Relaxed structures from a DFT study of these cases:
- a (001) superlattice of perovskite SrTiO3 and SrZrO3; 1 and 3 cation planes in turn, stress-free
- perovskite SrZrO3; stress-free

They can include metastable forms, forms that only their symmetry keeps from distorting, and reference structures, such as a clean host or a free molecule. Many lattices were held, and may come from another functional. Learned potentials proposed many of the starting structures, and made any amorphous part.

A crystal, started in the perovskite structure (Sr4TiZr3O12), relaxed in PBEsol with the lattice free:
{"group": "Pc", "cell": {"a": 16.119, "b": 5.733, "c": 5.751, "beta": 90.13}, "sites": [["O", "2a", 0.0084, 0.1975, 0.0206], ["O", "2a", 0.1123, 0.4912, 0.7553], ["O", "2a", 0.1375, 0.0106, 0.7552], ["O", "2a", 0.2417, 0.3068, 0.0218], ["O", "2a", 0.3527, 0.0499, 0.7044], ["O", "2a", 0.3863, 0.4541, 0.3], ["O", "2a", 0.4969, 0.1817, 0.9858], ["O", "2a", 0.6075, 0.4556, 0.3005], ["O", "2a", 0.641, 0.0463, 0.71], ["O", "2a", 0.7525, 0.31, 0.0043], ["O", "2a", 0.867, 0.0489, 0.2989], ["O", "2a", 0.8943, 0.4467, 0.6973], ["Sr", "2a", 0.0092, 0.2465, 0.4731], ["Sr", "2a", 0.2405, 0.2512, 0.4748], ["Sr", "2a", 0.4969, 0.2547, 0.5377], ["Sr", "2a", 0.7532, 0.2535, 0.5031], ["Ti", "2a", 0.1251, 0.2513, 0.9663], ["Zr", "2a", 0.3697, 0.2475, 0.0049], ["Zr", "2a", 0.6245, 0.2478, 0.0101], ["Zr", "2a", 0.8803, 0.2509, 0.9969]]}

A crystal, started in the perovskite structure (Sr4TiZr3O12), relaxed in r2SCAN+rVV10 with the lattice free:
{"group": "Pc", "cell": {"a": 16.175, "b": 5.746, "c": 5.757, "beta": 90.14}, "sites": [["O", "2a", 0.0085, 0.2002, 0.0185], ["O", "2a", 0.113, 0.4908, 0.755], ["O", "2a", 0.1368, 0.0105, 0.7551], ["O", "2a", 0.2415, 0.3037, 0.02], ["O", "2a", 0.3535, 0.0499, 0.7043], ["O", "2a", 0.3853, 0.4538, 0.3002], ["O", "2a", 0.4969, 0.1853, 0.9879], ["O", "2a", 0.6086, 0.455, 0.3012], ["O", "2a", 0.6402, 0.0462, 0.7102], ["O", "2a", 0.7526, 0.3074, 0.0043], ["O", "2a", 0.8677, 0.0484, 0.2984], ["O", "2a", 0.8938, 0.4473, 0.6976], ["Sr", "2a", 0.0094, 0.2467, 0.4751], ["Sr", "2a", 0.2403, 0.2516, 0.4768], ["Sr", "2a", 0.4969, 0.254, 0.5352], ["Sr", "2a", 0.7532, 0.2532, 0.5027], ["Ti", "2a", 0.125, 0.251, 0.9667], ["Zr", "2a", 0.3696, 0.2476, 0.0048], ["Zr", "2a", 0.6246, 0.2481, 0.0097], ["Zr", "2a", 0.8804, 0.251, 0.9971]]}

A crystal, started in the perovskite structure (Sr4TiZr3O12), relaxed in LDA with the lattice free:
{"group": "Pc", "cell": {"a": 16.001, "b": 5.679, "c": 5.691, "beta": 90.17}, "sites": [["O", "2a", 0.0086, 0.1975, 0.0202], ["O", "2a", 0.1124, 0.492, 0.7525], ["O", "2a", 0.1374, 0.0099, 0.7521], ["O", "2a", 0.2415, 0.3075, 0.022], ["O", "2a", 0.3521, 0.0529, 0.7019], ["O", "2a", 0.3864, 0.4517, 0.3031], ["O", "2a", 0.4968, 0.1804, 0.986], ["O", "2a", 0.6074, 0.4525, 0.3049], ["O", "2a", 0.6409, 0.05, 0.7077], ["O", "2a", 0.7526, 0.3097, 0.0054], ["O", "2a", 0.8676, 0.0521, 0.3015], ["O", "2a", 0.8944, 0.443, 0.6928], ["Sr", "2a", 0.0099, 0.2459, 0.4729], ["Sr", "2a", 0.2398, 0.2514, 0.4747], ["Sr", "2a", 0.4968, 0.2548, 0.5402], ["Sr", "2a", 0.7533, 0.2542, 0.5027], ["Ti", "2a", 0.1251, 0.2514, 0.9673], ["Zr", "2a", 0.3695, 0.2474, 0.0056], ["Zr", "2a", 0.6244, 0.2476, 0.0113], ["Zr", "2a", 0.8805, 0.2509, 0.9964]]}

A crystal, started in the perovskite structure (48 O, 16 Sr, 4 Ti and 12 Zr atoms), loosely relaxed in PBEsol with the lattice free:
80
Lattice="8.0983 -0.0083 0.0002 -0.0083 8.1165 0.0174 0.0004 0.0349 16.1537" pbc="T T T"
O 2.334 1.797 0.109
O 5.892 1.754 0.105
Sr 4.01 3.971 0.096
O 6.393 6.25 0.123
O 1.799 6.278 0.12
Sr 4.027 8.053 0.052
Sr 8.07 0.045 0.2
Sr 8.08 4.212 0.216
O 0.074 2.082 1.753
O 2.118 3.995 1.827
O 6.008 3.98 1.807
O 4.121 6.165 1.793
Ti 5.972 2.133 1.998
Ti 1.914 2.152 1.967
Ti 1.906 6.214 2.048
Ti 5.968 6.197 2.015
O 4.133 1.976 2.226
O 0.071 5.991 2.241
O 6.162 8.037 2.214
O 1.95 8.063 2.198
Sr 4.021 4.057 3.792
Sr 4.005 8.111 3.83
Sr 8.075 0.146 3.904
O 1.821 2.155 3.894
O 6.405 2.169 3.891
O 5.878 5.777 3.897
O 2.326 5.861 3.901
Sr 8.071 4.151 3.977
O 0.018 6.392 5.592
O 4.075 2.45 5.726
O 5.681 8.094 5.721
O 2.453 8.102 5.779
Zr 2.039 2.016 5.97
Zr 6.095 2.011 5.962
Zr 2.025 6.091 5.966
Zr 6.095 6.083 5.961
O 0.024 1.567 6.167
O 1.652 4.045 6.181
O 6.486 4.036 6.204
O 4.067 5.75 6.298
Sr 4.073 3.894 7.928
Sr 4.064 8.012 7.867
O 5.78 1.75 8.014
O 2.377 1.775 8.02
O 1.727 6.328 8.029
O 6.405 6.334 8.023
Sr 0.02 4.214 8.103
Sr 0.026 0.086 8.165
O 0.026 2.301 9.679
O 2.427 4.061 9.815
O 5.724 4.054 9.805
O 4.07 6.518 9.863
Zr 2.051 2.034 10.079
Zr 6.099 2.026 10.076
Zr 2.045 6.088 10.089
Zr 6.094 6.084 10.085
O 0.02 5.659 10.311
O 1.67 8.12 10.358
O 6.468 8.113 10.356
O 4.076 1.757 10.473
Sr 4.07 3.968 11.992
O 1.744 2.314 12.139
O 6.411 2.297 12.134
O 2.361 5.834 12.147
O 5.78 5.831 12.144
Sr 4.069 7.967 12.068
Sr 0.022 0.175 12.226
Sr 0.021 4.17 12.314
O 0.02 6.42 13.863
O 4.076 2.5 14.012
O 2.433 8.142 13.971
O 5.713 8.132 13.966
Zr 2.044 2.062 14.198
Zr 6.096 2.057 14.196
Zr 2.049 6.109 14.202
Zr 6.076 6.099 14.203
O 0.029 1.607 14.386
O 6.502 4.076 14.425
O 1.648 4.083 14.453
O 4.07 5.816 14.576

A crystal, started in the perovskite structure (Sr4TiZr3O12), loosely relaxed in PBEsol with the lattice free:
{"group": "P2_1", "cell": {"a": 8.114, "b": 8.098, "c": 16.158, "beta": 90.27}, "sites": [["O", "2a", 0.0117, 0.0061, 0.5145], ["O", "2a", 0.0248, 0.7193, 0.617], ["O", "2a", 0.0297, 0.711, 0.1274], ["O", "2a", 0.0306, 0.2867, 0.6171], ["O", "2a", 0.0333, 0.2898, 0.1276], ["O", "2a", 0.0366, 0.501, 0.2785], ["O", "2a", 0.039, 0.501, 0.7665], ["O", "2a", 0.0533, 0.0007, 0.0141], ["O", "2a", 0.2425, 0.738, 0.4877], ["O", "2a", 0.2477, 0.8016, 0.2681], ["O", "2a", 0.2496, 0.7049, 0.983], ["O", "2a", 0.2499, 0.7987, 0.7598], ["O", "2a", 0.2503, 0.2975, 0.9834], ["O", "2a", 0.2503, 0.2012, 0.2707], ["O", "2a", 0.252, 0.2027, 0.7593], ["O", "2a", 0.258, 0.26, 0.4883], ["O", "2a", 0.4438, 0.5007, 0.2424], ["O", "2a", 0.446, 0.5009, 0.7322], ["O", "2a", 0.4666, 0.7902, 0.1272], ["O", "2a", 0.4666, 0.0013, 0.9755], ["O", "2a", 0.4676, 0.2124, 0.1277], ["O", "2a", 0.4711, 0.7879, 0.617], ["O", "2a", 0.4816, 0.2216, 0.6174], ["O", "2a", 0.4924, 0.0076, 0.4844], ["Sr", "2a", 0.2309, 0.0006, 0.8776], ["Sr", "2a", 0.2355, 0.9952, 0.3887], ["Sr", "2a", 0.2377, 0.0012, 0.1379], ["Sr", "2a", 0.2391, 0.9979, 0.6225], ["Sr", "2a", 0.2551, 0.4971, 0.6109], ["Sr", "2a", 0.2615, 0.5012, 0.1181], ["Sr", "2a", 0.2664, 0.4941, 0.3817], ["Sr", "2a", 0.27, 0.5007, 0.8667], ["Ti", "2a", 0.0139, 0.7326, 0.4979], ["Ti", "2a", 0.4858, 0.2341, 0.4983], ["Zr", "2a", 0.0004, 0.2508, 0.0001], ["Zr", "2a", 0.0005, 0.249, 0.7452], ["Zr", "2a", 0.0012, 0.2516, 0.255], ["Zr", "2a", 0.4972, 0.7503, 0.2545], ["Zr", "2a", 0.4995, 0.2504, 0.2551], ["Zr", "2a", 0.4998, 0.7512, 0.9998]]}
